First-principles data

| Formula | Symmetry | System | Method | Remark | Result |
|---|---|---|---|---|---|
| wurtzite gallium antimonide | - | -0.5% uniaxial deformation along [11-20] | PW91 | - | ΔE vs. the undeformed cell 0.165 meV/atom; tension-positive uniaxial stress -0.362 GPa |
| Co1 Mg1 O6 Ti2 | R3, #146 | +1.2% uniaxial deformation along [1-100] | rigid-ion Morse (force field) | - | ΔE vs. the undeformed cell 1.158 meV/atom; tension-positive uniaxial stress 2.905 GPa |
| ordered MgSn0.5Si0.5As2 | I-4, #82 | -2% (110) biaxial strain | HSE06 | doubtful: it includes the strain energy of another functional's geometry | ΔE vs. the undeformed cell 6.534 meV/atom |
| pyrochlore gadolinium stannate | - | -4.5% (001) biaxial strain | rigid-ion Morse (force field) | - | ΔE vs. the undeformed cell 59.10 meV/atom; mean in-plane stress (negative in compression) -16.84 GPa |
| TiGeO4 | Cmmm | +2% biaxial strain in the (100) plane | r2SCAN | - | ΔE vs. the undeformed cell 13.96 meV/atom; mean in-plane stress (negative in compression) 11.27 GPa |
| Cd2 Te3 Zn1 | Imm2, #44 | +1.5% uniaxial deformation along [001] | bond-order (force field) | - | ΔE vs. the undeformed cell 0.824 meV/atom; tension-positive uniaxial stress 0.561 GPa |
| HfMo2N3 | C2/m | +0.8% biaxial strain in the (010) plane | PET-MAD-S 1.6 (machine-learned potential) | - | ΔE vs. the undeformed cell 2.342 meV/atom; mean in-plane stress (negative in compression) 4.372 GPa |
| ordered SrHf0.5Ti0.5O3 | Pmm2, #25 | +2% uniaxial deformation along [010] | PBEsol | - | ΔE vs. the undeformed cell 4.247 meV/atom; tension-positive uniaxial stress 5.399 GPa |
| ordered Ta0.5Nb0.5P | Pc, #7 | +1.5% biaxial strain parallel to (001), zero out-of-plane strain | SevenNet-0 (machine-learned potential) | - | ΔE vs. the undeformed cell 10.28 meV/atom; mean in-plane stress (negative in compression) 6.533 GPa |
| Nb1 S2 Se2 W1 | - | nanosheet, isotropic in-plane strain of +0.8% | PET-MAD-S 1.6 (machine-learned potential) | - | ΔE vs. the undeformed cell 1.570 meV/atom; average in-plane stress σ_2D (+ tensile, − compressive) 0.971 N/m |
| As2 Ca1 Ga2 | R-3m, #166 | uniaxial [11-20] strain of +2%, laterally clamped | PET-OMAD-S (machine-learned potential) | - | ΔE vs. the undeformed cell 3.119 meV/atom; tension-positive uniaxial stress 2.152 GPa |
| anatase titanium dioxide | - | -2% (110) biaxial strain | PBEsol | - | ΔE vs. the undeformed cell 6.526 meV/atom; mean in-plane stress (negative in compression) -4.417 GPa |
| K3 Nb1 O8 | I-42m, #121 | +3.6% (100) biaxial strain | r2SCAN | - | ΔE vs. the undeformed cell 7.154 meV/atom; mean in-plane stress (negative in compression) 2.298 GPa |
| Pb4As | I4/mmm | +1.5% shear strain between [100] and [001] | SevenNet-0 (machine-learned potential) | - | ΔE vs. the undeformed cell 0.160 meV/atom; stress in shear 0.116 GPa |
| PdSe2 | Pa-3 | +1.5% biaxial strain in the (110) plane | PET-OMAD-S (machine-learned potential) | - | ΔE vs. the undeformed cell 2.349 meV/atom; mean in-plane stress (negative in compression) 1.381 GPa |
| ordered Sn0.4Si0.6 | C2/m, #12 | applied [001]–[010] shear of +1.2% | GFN1-xTB (tight binding) | - | ΔE vs. the undeformed cell 0.343 meV/atom; stress in shear 0.369 GPa |